rev-vdW-DF2 run on Al(C2H5)Cp adsorbed on Al/Rh-terminated RhAl(110) finished: shortest interfacial Al–Rh bond, adsorbate Al to surface Rh = 2.51 angstrom, shortest Al(adsorbate)–Al(surface) bond length = 2.59 angstrom, shortest interfacial C–Rh bond, adsorbate C to surface Rh = 2.26 angstrom, shortest interfacial C–Al bond, adsorbate C to surface Al = 2.26 angstrom, maximum Al–C bond distance in the adsorbate = 2.29 angstrom, longest C–C bond in the adsorbed species = 1.54 angstrom
rev-vdW-DF2 run on AlF2 adsorbed on Rh(211) finished: shortest interfacial Al–Rh bond, adsorbate Al to surface Rh = 2.52 angstrom, shortest interfacial F–Rh bond, adsorbate F to surface Rh = 2.31 angstrom, maximum Al–F bond distance in the adsorbate = 1.74 angstrom